DFT results

compound & case & functional & remark & result \\
\hline
clean (001) face of TiSi$_{2}$ in the C54 structure & surface Ti atom (bonded to H and 8 Si; 0.1 Å below the adsorbate-free surface's top heavy atom) beside reacted HCl (split into Cl (on Ti) and H (on Si and Ti)), 0.64 nm⁻² coverage & RPBE ΔSCF on r2SCAN+rVV10 geometries & its lab check passed, but had no case like this; the thin slab distorts; the surface is metastable, as it has a lower form; includes a rearrangement of the slab; its calibration, in a metal, may not carry over; other products may be lower & Ti 2p3/2 BE (vs. E$_{F}$, one-point calibration to experiment) 453.85 eV \\
TiN(100) (clean surface) & surface Ti atom (bonded to 5 N, and to Cl of the adsorbate; level with the adsorbate-free surface's top heavy atom) beside the adsorbed product of the step SiMe3Cl → SiMe3* + Cl*, 0.86 nm⁻² coverage & PBEsol ΔSCF on r2SCAN+rVV10 geometries & its lab check passed, but had no case like this; its calibration, in a metal, may not carry over; the product may have lower forms & Ti 2p3/2 BE (vs. E$_{F}$, one-point calibration to experiment) 455.10 eV \\
bare CoSi2(111), ending in a Si-Co-Si trilayer & Ti atom (in Cl3Ti; bonded to 3 Cl, and to 4 Si and 3 Co of the surface) of reacted TiCl4 (split into Cl3Ti (on Co and Si) and Cl (on Co and Si)), coverage 0.91 per nm² & RPBE ΔSCF on r2SCAN+rVV10 geometries & its lab check passed, but had no case like this; its calibration, in a metal, may not carry over; other products may be lower; less sure for a transition metal in a compound & Ti 2p3/2 BE (vs. E$_{F}$, one-point calibration to experiment) 454.75 eV \\
Mo(110)-(2×1) with 0.5 ML of O in threefold hollow sites & Ti atom (in Cl2Ti; bonded to 2 Cl, and to 2 O and Mo of the surface) of reacted TiCl4 (split into Cl2Ti (on Mo and O) and 2 × Cl (on Mo)), 0.89 nm⁻² coverage & r2SCAN ΔSCF on r2SCAN+rVV10 geometries & its lab check passed, but had no case like this; its calibration, in a metal, may not carry over; other products may be lower; less sure for a transition metal in a compound & Ti 2p3/2 BE (vs. E$_{F}$, one-point calibration to experiment) 455.59 eV \\
(0001)-oriented α-Al$_{2}$O$_{3}$ with its surface hydroxylated to 15.3 bridging OH per nm² & Ti atom (bonded to 4 O, and to O of the surface) of intact adsorbed Ti(OiPr)4, 0.73 nm⁻² coverage & r2SCAN ΔSCF on r2SCAN+rVV10 geometries & its lab check passed, but had no case like this; its calibration, in a metal, may not carry over; less sure, as electrons probably drifted into a level that the hole pulls down; less sure for a transition metal in a compound & Ti 2p3/2 binding energy (referenced to the vacuum level of the adsorbate-free surface, calibrated to one measured line) 462.02 eV \\
stack of ZrO$_{2}$ (monoclinic, (010) orientation) between TiN(001) electrodes with its oxygen content raised by 5.5 atoms/nm² & Ti atom (bonded to 1 O at 1.76 Å and 5 N at 2.04 to 2.31 Å; bonded to the added O; in the electrode's outer plane) at interstitial O (1.8 Å into the monoclinic ZrO2(010) from the electrode's outer plane) in a stack & LAK ΔSCF on r2SCAN geometries & atoms' shifts narrowly missed their lab check; one small model of the interface; includes a wider rearrangement of the stack & Ti 2p3/2 BE (vs. E$_{F}$, calibrated to one measured line) 455.78 eV; ΔBE of Ti 2p (reference: mean line inside the electrode, defect absent) 0.86 eV \\
bare anatase TiO2(101) & surface Ti atom (bonded to 6 O; 1.4 Å below the surface's top heavy atom; one of 6 alike) & r2SCAN ΔSCF on r2SCAN+rVV10 geometries & its calibration, in a metal, may not carry over; less sure for a transition metal in a compound & Ti 2p3/2 core ionization energy (vacuum-level reference, calibrated using one measured peak) 463.46 eV \\
stack of HfO$_{2}$ (monoclinic, (010) orientation) between TiN(001) electrodes with its oxygen content raised by 7.5 atoms/nm² & Ti atom (bonded to 1 O at 1.93 Å and 5 N at 2.06 to 2.26 Å; in the electrode's outer plane) in a stack & r2SCAN ΔSCF & atoms' shifts narrowly missed their lab check; one small model of the interface & Ti 2p3/2 BE (vs. E$_{F}$, calibrated to one measured line) 455.97 eV; ΔBE (Ti 2p, vs. electrode-interior mean) 0.82 eV \\